DFT results

DFT (r2SCAN) gives NaNb3O6 in Immm, No. 71 a ΔE_f of -2.71 eV per atom.

DFT (r2SCAN) predicts that Rb2TeO3 in C2/m, No. 12 has a high-frequency dielectric constant ε_∞ (r2SCAN) of 2.61.

the study of a defect (r²SCAN, against HSE06's band edges) gives Br_{i} in AgPS in Pnma, No. 62 an energy of formation of the defect with the Fermi energy at the gap centre, in the growth limit that favours it of 2.16 eV and a formation energy of the interstitial with the Fermi level at midgap, referenced to the pure element of 1.08 eV.

r²SCAN+rVV10 gives K2RuONBr5 in Pnma, No. 62 a G-modulus of 8 GPa and a Young's modulus (Y) of 20 GPa.

band alignment in G0W0 (on r²SCAN's bands) gives Rb2PbO2 (01-1) in P-1, No. 2 an ionization energy (G0W0) of 4.33 eV and an E_vac − E_CBM (G0W0, most stable face) of 0.84 eV.

hybrid DFT (HSE06) predicts that Ga2GeO5 in Cmcm has a theoretical smallest direct gap of 4.76 eV and a theoretical E_gap with SO coupling of 4.55 eV.

DFT (r2SCAN) predicts that NiAs-type ZrTe in P63/mmc has a ΔE_f of -0.96 eV per atom.

DFT (r2SCAN) gives TaCoGe in Pnma, No. 62 a D_calc of 12.56 g/cc, an energy above the lowest-energy combination of other phases of 111 meV per atom, an atomisation energy per atom of 5.88 eV per atom and a N(E_F) of 0.22 per eV per atom.